Simulation summary

DFT (r2SCAN) run on amorphous In-Ga-Zn-O (In:Ga:Zn = 1:3:6), In atom (bonded to 6 O; 2.67 Å from the defect) at an O vacancy holding two H (charge +2; as one H on metal and a hydroxyl; the missing O was bonded to 2 Ga and 1 Zn; nearest metals Ga at 1.8 Å, Ga at 1.9 Å, Zn at 2.6 Å, Zn at 3.2 Å and Ga at 3.4 Å) (remark: not checked against measurements; a learned potential made the glass; without the cell's charged background, about 0.2 eV higher per unit of positive charge; with the core hole its sign may differ) finished: initial-state In 1s core-level shift (CLS) from the mean In binding energy in the defect-free film = -0.07 eV, initial-state In 1s core-level shift (CLS) from the same atom's binding energy in the pristine structure = 0.37 eV
DFT (r2SCAN) run on amorphous In-Ga-Zn oxide (In:Ga:Zn = 3:2:1), In atom (bonded to 6 O; 3.07 Å from the defect) at an O vacancy holding one H (charge -1; as H on metal; the missing O was bonded to 2 In and 1 Ga; nearest metals Ga at 1.7 Å, In at 1.8 Å, In at 2.2 Å, Ga at 3.1 Å and Ga at 3.4 Å) (remark: not checked against measurements; a learned potential made the glass; it may ionize in a larger cell; metals trap two of the electrons, and in HSE06 such forms are almost never as stable as charge +1; without the cell's charged background, about 0.2 eV higher per unit of positive charge; with the core hole its sign may differ) finished: initial-state In 1s core-level shift (CLS) from the mean In binding energy in the defect-free film = -0.19 eV, initial-state In 1s core-level shift (CLS) from the same atom's binding energy in the pristine structure = -0.22 eV
DFT (r2SCAN) run on amorphous In-Zn-O with In:Zn = 2:1, In atom (bonded to 5 O; 3.67 Å from the defect) at interstitial H (charge +1; as a hydroxyl; nearest metals Zn at 2.4 Å, In at 2.6 Å, In at 2.8 Å, In at 2.9 Å and In at 3.0 Å) (remark: not checked against measurements; a learned potential made the glass; the structure isn't a minimum in HSE06; without the cell's charged background, about 0.2 eV higher per unit of positive charge; with the core hole its sign may differ) finished: initial-state In 1s core-level shift (CLS) from the mean In binding energy in the defect-free film = 0.05 eV, initial-state In 1s core-level shift (CLS) from the same atom's binding energy in the pristine structure = 0.06 eV
DFT (r2SCAN) run on amorphous In-Ga-Zn-O (In:Ga:Zn = 2:1:3), In atom (bonded to 6 O; 3.98 Å from the defect) at an O vacancy holding one H (charge +1; as H on metal; the missing O was bonded to 1 In, 1 Ga and 2 Zn; nearest metals Zn at 1.8 Å, Zn at 1.9 Å, In at 2.2 Å, Ga at 2.3 Å and Zn at 3.4 Å) (remark: not checked against measurements; a learned potential made the glass; without the cell's charged background, about 0.2 eV higher per unit of positive charge; with the core hole its sign may differ) finished: initial-state In 1s core-level shift (CLS) from the mean In binding energy in the defect-free film = 0.32 eV, initial-state In 1s core-level shift (CLS) from the same atom's binding energy in the pristine structure = 0.12 eV
DFT (r2SCAN) run on amorphous In-Ga-O with In:Ga = 3:1, In atom (neighbours O at 2.12, 2.19, 2.21, 2.22 and 2.41 Å; H at 1.85 Å; nearest metal In at 3.03 Å; 1.85 Å from the defect) at an O vacancy holding one H (charge -1; as H on metal; the missing O was bonded to 3 In and 1 Ga; nearest metals In at 2.1 Å, In at 2.2 Å, Ga at 2.5 Å, In at 2.7 Å and In at 3.6 Å) (remark: not checked against measurements; a learned potential made the glass; it may ionize in a larger cell; metals trap two of the electrons, and in HSE06 such forms are almost never as stable as charge +1; without the cell's charged background, about 0.2 eV higher per unit of positive charge; with the core hole its sign may differ) finished: initial-state In 1s core-level shift (CLS) from the mean In binding energy in the defect-free film = 0.49 eV, initial-state In 1s core-level shift (CLS) from the same atom's binding energy in the pristine structure = 0.21 eV
DFT (r2SCAN) run on amorphous In-Ga-Zn-O (In:Ga:Zn = 2:3:1), In atom (bonded to 6 O; 3.33 Å from the defect) at interstitial H (charge -1; as H on metal; nearest metals Ga at 1.6 Å, In at 1.9 Å, Ga at 2.9 Å, In at 3.3 Å and Ga at 3.4 Å) (remark: not checked against measurements; a learned potential made the glass; usually not the lowest form at this charge; includes a lasting rearrangement of the glass; without the cell's charged background, about 0.2 eV higher per unit of positive charge; with the core hole its sign may differ) finished: initial-state In 1s core-level shift (CLS) from the mean In binding energy in the defect-free film = -0.48 eV, initial-state In 1s core-level shift (CLS) from the same atom's binding energy in the pristine structure = 0.05 eV
DFT (r2SCAN) run on amorphous In-Ga-Zn-O (In:Ga:Zn = 3:1:1), In atom (bonded to 6 O; 3.50 Å from the defect) at an O vacancy (charge 0; the missing O was bonded to 1 In and 2 Ga; nearest metals In at 1.4 Å, Ga at 1.8 Å, Ga at 2.3 Å, In at 3.5 Å and In at 3.5 Å) (remark: not checked against measurements; a learned potential made the glass; it may ionize in a larger cell; with the core hole its sign may differ) finished: initial-state In 1s core-level shift (CLS) from the mean In binding energy in the defect-free film = -0.15 eV, initial-state In 1s core-level shift (CLS) from the same atom's binding energy in the pristine structure = -0.11 eV
DFT (r2SCAN) run on amorphous In-Ga-Zn-O (In:Ga:Zn = 1:1:2), In atom (bonded to 6 O; 3.97 Å from the defect) at interstitial H (charge -1; as H on metal; nearest metals Zn at 1.7 Å, Zn at 1.8 Å, Zn at 2.8 Å, Zn at 3.0 Å and In at 3.0 Å) (remark: not checked against measurements; a learned potential made the glass; usually not the lowest form at this charge; without the cell's charged background, about 0.2 eV higher per unit of positive charge; with the core hole its sign may differ) finished: initial-state In 1s core-level shift (CLS) from the mean In binding energy in the defect-free film = -0.16 eV, initial-state In 1s core-level shift (CLS) from the same atom's binding energy in the pristine structure = -0.02 eV
DFT (r2SCAN) run on amorphous In-Ga-O with In:Ga = 1:1, In atom (bonded to 5 O; 2.93 Å from the defect) at an O vacancy (charge +2; the missing O was bonded to 3 In; nearest metals In at 2.7 Å, In at 2.7 Å, Ga at 2.8 Å, In at 2.9 Å and In at 3.2 Å) (remark: not checked against measurements; a learned potential made the glass; without the cell's charged background, about 0.2 eV higher per unit of positive charge; with the core hole its sign may differ) finished: initial-state In 1s core-level shift (CLS) from the mean In binding energy in the defect-free film = -0.16 eV, initial-state In 1s core-level shift (CLS) from the same atom's binding energy in the pristine structure = 0.17 eV
DFT (r2SCAN) run on amorphous In-Ga-O with In:Ga = 2:1, In atom (bonded to 5 O; 3.82 Å from the defect) at interstitial H (charge +1; as a hydroxyl; nearest metals Ga at 2.4 Å, In at 2.6 Å, Ga at 2.9 Å, In at 2.9 Å and In at 3.1 Å) (remark: not checked against measurements; a learned potential made the glass; without the cell's charged background, about 0.2 eV higher per unit of positive charge; with the core hole its sign may differ) finished: initial-state In 1s core-level shift (CLS) from the mean In binding energy in the defect-free film = 0.19 eV, initial-state In 1s core-level shift (CLS) from the same atom's binding energy in the pristine structure = 0.03 eV
DFT (r2SCAN) run on non-crystalline In₂O₃, In atom (bonded to 6 O; 2.59 Å from the defect) at an O vacancy (charge +2; the missing O was bonded to 3 In; nearest metals In at 2.3 Å, In at 2.3 Å, In at 2.6 Å, In at 3.0 Å and In at 3.5 Å) (remark: not checked against measurements; a learned potential made the glass; includes a lasting rearrangement of the glass; without the cell's charged background, about 0.2 eV higher per unit of positive charge; with the core hole its sign may differ) finished: initial-state In 1s core-level shift (CLS) from the mean In binding energy in the defect-free film = -0.12 eV, initial-state In 1s core-level shift (CLS) from the same atom's binding energy in the pristine structure = 0.27 eV
DFT (r2SCAN) run on amorphous In-Ga-Zn oxide (In:Ga:Zn = 10:1:1), In atom (bonded to 6 O; 3.50 Å from the defect) at interstitial H (charge -1; as H on metal; nearest metals In at 1.9 Å, In at 2.1 Å, Ga at 2.3 Å, Ga at 2.6 Å and In at 2.8 Å) (remark: not checked against measurements; a learned potential made the glass; usually not the lowest form at this charge; without the cell's charged background, about 0.2 eV higher per unit of positive charge; with the core hole its sign may differ) finished: initial-state In 1s core-level shift (CLS) from the mean In binding energy in the defect-free film = -0.29 eV, initial-state In 1s core-level shift (CLS) from the same atom's binding energy in the pristine structure = 0.07 eV
DFT (r2SCAN) run on amorphous In-Ga-Zn-O (In:Ga:Zn = 1:4:1), In atom (bonded to 5 O; 3.96 Å from the defect) at an O vacancy (charge 0; the missing O was bonded to 1 In and 2 Ga; nearest metals Ga at 1.8 Å, In at 1.8 Å, Ga at 2.6 Å, Ga at 3.3 Å and Ga at 3.3 Å) (remark: not checked against measurements; a learned potential made the glass; with the core hole its sign may differ) finished: initial-state In 1s core-level shift (CLS) from the mean In binding energy in the defect-free film = -0.35 eV, initial-state In 1s core-level shift (CLS) from the same atom's binding energy in the pristine structure = 0.01 eV
DFT (r2SCAN) run on amorphous In-Ga-O with In:Ga = 1:2, In atom (neighbours O at 2.09, 2.11, 2.16, 2.20, 2.22 and 2.26 Å; nearest metal Ga at 3.07 Å), pristine structure from quench run 6 (remark: not checked against measurements; a learned potential made the glass) finished: initial-state In 1s core-level shift (CLS) from the mean In binding energy in the defect-free film = -0.06 eV
DFT (r2SCAN) run on amorphous In-Zn-O with In:Zn = 1:5, In atom (bonded to 5 O; to 6 O without the defect; 2.39 Å from the defect) at an O vacancy holding one H (charge +1; as H on metal; the missing O was bonded to 2 In and 2 Zn; nearest metals Zn at 2.0 Å, In at 2.2 Å, Zn at 2.3 Å, In at 2.4 Å and In at 2.8 Å) (remark: not checked against measurements; a learned potential made the glass; without the cell's charged background, about 0.2 eV higher per unit of positive charge; with the core hole its sign may differ) finished: initial-state In 1s core-level shift (CLS) from the mean In binding energy in the defect-free film = 0.00 eV, initial-state In 1s core-level shift (CLS) from the same atom's binding energy in the pristine structure = 0.42 eV
DFT (r2SCAN) run on amorphous In-Ga-Zn-O (In:Ga:Zn = 1:2:1), In atom (bonded to 6 O; 3.60 Å from the defect) at interstitial H (charge -1; as H on metal; nearest metals In at 1.7 Å, Ga at 2.5 Å, Ga at 3.1 Å, Ga at 3.1 Å and In at 3.2 Å) (remark: not checked against measurements; a learned potential made the glass; usually not the lowest form at this charge; without the cell's charged background, about 0.2 eV higher per unit of positive charge; with the core hole its sign may differ) finished: initial-state In 1s core-level shift (CLS) from the mean In binding energy in the defect-free film = 0.09 eV, initial-state In 1s core-level shift (CLS) from the same atom's binding energy in the pristine structure = -0.08 eV
DFT (r2SCAN) run on amorphous In-Ga-O with In:Ga = 1:5, In atom (bonded to 6 O; 3.98 Å from the defect) at an O vacancy holding two H (charge +2; as one H on metal and a hydroxyl; the missing O was bonded to 1 In and 2 Ga; nearest metals Ga at 1.8 Å, Ga at 1.9 Å, In at 2.5 Å, Ga at 3.2 Å and Ga at 3.6 Å) (remark: not checked against measurements; a learned potential made the glass; without the cell's charged background, about 0.2 eV higher per unit of positive charge; with the core hole its sign may differ) finished: initial-state In 1s core-level shift (CLS) from the mean In binding energy in the defect-free film = 0.39 eV, initial-state In 1s core-level shift (CLS) from the same atom's binding energy in the pristine structure = 0.22 eV
DFT (r2SCAN) run on amorphous In-Zn-O with In:Zn = 1:1, In atom (bonded to 4 O; to 5 O without the defect; 3.81 Å from the defect) at an O vacancy (charge +2; the missing O was bonded to 3 In and 1 Zn; nearest metals In at 2.0 Å, Zn at 2.2 Å, In at 2.4 Å, In at 2.5 Å and In at 3.5 Å) (remark: not checked against measurements; a learned potential made the glass; without the cell's charged background, about 0.2 eV higher per unit of positive charge; with the core hole its sign may differ) finished: initial-state In 1s core-level shift (CLS) from the mean In binding energy in the defect-free film = 0.73 eV, initial-state In 1s core-level shift (CLS) from the same atom's binding energy in the pristine structure = 0.16 eV
DFT (r2SCAN) run on amorphous In-Ga-Zn-O (In:Ga:Zn = 5:1:6), In atom (with a share of the trapped electrons; neighbours O at 2.09, 2.25 and 2.32 Å; H at 2.21 Å; nearest metal In at 2.88 Å; 1.92 Å from the defect) at an O vacancy with one H 2.5 Å away (charge -1; as H on metal; the missing O was bonded to 3 In; the metals nearest to the vacant site are In at 1.9 Å, In at 2.2 Å, In at 2.4 Å, In at 2.5 Å and Ga at 3.6 Å) (remark: not checked against measurements; a learned potential made the glass; it may ionize in a larger cell; metals trap two of the electrons, and in HSE06 such forms are almost never as stable as charge +1; includes a lasting rearrangement of the glass; without the cell's charged background, about 0.2 eV higher per unit of positive charge; with the core hole its sign may differ) finished: initial-state In 1s core-level shift (CLS) from the mean In binding energy in the defect-free film = 0.59 eV, initial-state In 1s core-level shift (CLS) from the same atom's binding energy in the pristine structure = 0.68 eV
DFT (r2SCAN) run on amorphous In-Ga-Zn-O (In:Ga:Zn = 1:1:4), In atom (bonded to 5 O; to 6 O without the defect; 2.45 Å from the defect) at an O vacancy holding one H (charge -1; as H on metal; the missing O was bonded to 1 In and 3 Zn; nearest metals Zn at 1.7 Å, Zn at 1.9 Å, Zn at 2.0 Å, In at 2.4 Å and Zn at 3.6 Å) (remark: not checked against measurements; a learned potential made the glass; it may ionize in a larger cell; metals trap two of the electrons, and in HSE06 such forms are almost never as stable as charge +1; includes a lasting rearrangement of the glass; without the cell's charged background, about 0.2 eV higher per unit of positive charge; with the core hole its sign may differ) finished: initial-state In 1s core-level shift (CLS) from the mean In binding energy in the defect-free film = -0.16 eV, initial-state In 1s core-level shift (CLS) from the same atom's binding energy in the pristine structure = 0.50 eV
DFT (r2SCAN) run on amorphous In-Ga-Zn-O (In:Ga:Zn = 3:1:2), In atom (bonded to 6 O; 3.92 Å from the defect) (the lower in shift of 2 such) at interstitial H (charge -1; as H on metal; nearest metals Zn at 1.7 Å, In at 1.9 Å, In at 2.2 Å, In at 2.8 Å and In at 3.2 Å) (remark: not checked against measurements; a learned potential made the glass; usually not the lowest form at this charge; without the cell's charged background, about 0.2 eV higher per unit of positive charge; with the core hole its sign may differ) finished: initial-state In 1s core-level shift (CLS) from the mean In binding energy in the defect-free film = -0.16 eV, initial-state In 1s core-level shift (CLS) from the same atom's binding energy in the pristine structure = 0.05 eV
DFT (r2SCAN) run on amorphous In-Ga-Zn-O (In:Ga:Zn = 4:1:1), In atom (bonded to 5 O; 3.24 Å from the defect) at interstitial H (charge -1; as H on metal; nearest metals Zn at 1.7 Å, In at 1.9 Å, In at 3.1 Å, Zn at 3.2 Å and In at 3.2 Å) (remark: not checked against measurements; a learned potential made the glass; usually not the lowest form at this charge; without the cell's charged background, about 0.2 eV higher per unit of positive charge; with the core hole its sign may differ) finished: initial-state In 1s core-level shift (CLS) from the mean In binding energy in the defect-free film = 0.09 eV, initial-state In 1s core-level shift (CLS) from the same atom's binding energy in the pristine structure = 0.06 eV
DFT (r2SCAN) run on amorphous In-Zn-O with In:Zn = 1:2, In atom (bonded to 5 O; 3.41 Å from the defect) at interstitial H (charge -1; as H on metal; nearest metals Zn at 1.6 Å, In at 1.8 Å, Zn at 2.3 Å, Zn at 3.3 Å and In at 3.4 Å) (remark: not checked against measurements; a learned potential made the glass; usually not the lowest form at this charge; without the cell's charged background, about 0.2 eV higher per unit of positive charge; with the core hole its sign may differ) finished: initial-state In 1s core-level shift (CLS) from the mean In binding energy in the defect-free film = 0.07 eV, initial-state In 1s core-level shift (CLS) from the same atom's binding energy in the pristine structure = 0.04 eV
DFT (r2SCAN) run on amorphous In-Zn-O with In:Zn = 5:1, In atom (with a share of the trapped electrons; neighbours O at 2.13, 2.15, 2.34 and 2.54 Å; nearest metal In at 2.93 Å; 1.7 Å from the defect) at an O vacancy holding one H (charge -1; as H on metal; the missing O was bonded to 3 In; nearest metals In at 1.7 Å, In at 1.9 Å, In at 2.3 Å, Zn at 3.0 Å and In at 3.8 Å) (remark: not checked against measurements; a learned potential made the glass; it may ionize in a larger cell; metals trap two of the electrons, and in HSE06 such forms are almost never as stable as charge +1; without the cell's charged background, about 0.2 eV higher per unit of positive charge; with the core hole its sign may differ) finished: initial-state In 1s core-level shift (CLS) from the mean In binding energy in the defect-free film = 0.20 eV, initial-state In 1s core-level shift (CLS) from the same atom's binding energy in the pristine structure = 0.01 eV